| Compound | Symmetry | Case | Theory | Remark | Result | measured |
|---|---|---|---|---|---|---|
| Ta4Cr2C3 | P3m1 | - | DFT-r2SCAN | - | G_VRH 139.4 GPa; VRH-averaged elastic modulus E 354.9 GPa; C11 496.1 GPa; C12 149.1 GPa; C13 141.6 GPa; C33 489.0 GPa | - |
| Y2Pt3Pd3 | Pmmm | - | DFT-r2SCAN | - | computed band gap 0.00 eV | - |
| Fe3MnCo2Ni6 | Pm | - | PET-OMat-S (machine-learned potential) | without LO-TO splitting | top zone-centre optical mode 288 cm^-1 | - |
| Ni5Au3 | Cmmm | - | DFT-r2SCAN | - | magnetic moment per atom 0.42 μ_B/atom | - |
| Ti3S4Te2 | P-3m1 | -2.25% (0001) biaxial strain, out-of-plane dimension fixed | HSE06+D3(BJ) | - | N(E) within ~0.2 eV of E_F 0.237 states/eV per atom | - |
| Sc2S3 | Fddd | -1.2% (001) biaxial strain | DD-PBE0 | - | computed band gap 1.82 eV | unstrained Sc2S3 (Fddd): band gap = 2.8 eV |
| ordered Ba0.5Sr0.5Cd | R3m | - | MACE-MPA-0 (machine-learned potential) | without LO-TO splitting | top zone-centre optical mode 114 cm^-1 | - |
| LaRuAuGa2 | P4/nmm | - | rVV10 | without LO-TO splitting | top zone-centre optical mode 244 cm^-1 | - |